Calculated properties

When TbY3Al8 in R3m is calculated with r²SCAN, the root-mean-square Fermi velocity is 3.97 10⁵ m/s, the plasma frequency along a is 3.56 eV, the plasma frequency along b is 3.56 eV and the plasma frequency along c is 3.51 eV.